Simulation summary

## MoCr2Ge6 (C222)
LDA results
heat of formation: 0.01 eV per atom

## platinum disulfide (P-3m1)
r2SCAN+rVV10 results
remark: doubtful: it includes the strain energy of another functional's geometry
heat of formation: -0.50 eV per atom
expt.: formation enthalpy -26 kcal/mol, or -0.376 eV/atom (298 K)

## GST124 (R3m)
r2SCAN+rVV10 results
remark: doubtful: it includes the strain energy of another functional's geometry
heat of formation: -0.10 eV per atom
expt.: GeSb2Te4 (layered tetradymite-like, R-3m): formation enthalpy -79.14 kJ/mol, or -0.1172 eV/atom (298 K, silver-saturated, extrapolated from 455-505 K, EMF of galvanic cells)

## Ni8GeSi7 (Pm)
r2SCAN results
heat of formation: -0.44 eV per atom

## Ag2Al5 (R-3m)
PET-MAD-S 1.6 (machine-learned potential) results
heat of formation: -0.01 eV per atom

## Mg2ZnCd3O6 (Cm)
r2SCAN results
heat of formation: -1.82 eV per atom

## ScCdSn (P-62m)
r2SCAN results
remark: doubtful: it includes the strain energy of another functional's geometry
heat of formation: -0.34 eV per atom

## TaNbC2 (R-3m)
LDA results
heat of formation: -0.68 eV per atom